| Formula | Space group | System | Method | Result |
|---|---|---|---|---|
| TiP | Fm-3m, no. 225 | wavelength: 633, thickness: 10 | r2SCAN | lowest plasma energy ħω_p over all polarisations 5.80 eV; ratio of the second-largest to the largest principal plasma energy 1; 633 nm reflectivity 52 %; plasmonic quality factor −ε1/ε2 at 633 nm 0.07; L* 73; a* (redness/greenness) 4 |
| InV2O5 | Cmcm, no. 63 | - | r2SCAN | lowest plasma energy ħω_p over all polarisations 0.30 eV; ratio of the second-largest to the largest principal plasma energy 0.13; flat-surface absorptance averaged over the solar spectrum 81 %; luminous transmittance in daylight (10 nm film) 90 %; plasmonic quality factor −ε1/ε2 at 633 nm 0.00; 633 nm reflectivity 11 % |
| Ca5GeSi2 | I4/mcm, no. 140 | wavelength: 555, thickness: 200 | PBEsol | lowest plasma energy ħω_p over all polarisations 0.84 eV; ratio of the second-largest to the largest principal plasma energy 1; 555 nm reflectivity 58 %; plasmonic quality factor −ε1/ε2 at 555 nm 0.14; L* 80; a* (redness/greenness) -1 |
| K2Sb3Te6 | C2/m, no. 12 | wavelength: 633, thickness: 10 | r²SCAN+rVV10 | lowest plasma energy ħω_p over all polarisations 0.54 eV; ratio of the second-largest to the largest principal plasma energy 0.99; 633 nm reflectivity 44 %; plasmonic quality factor −ε1/ε2 at 633 nm 0.00; L* 75; a* (redness/greenness) -2 |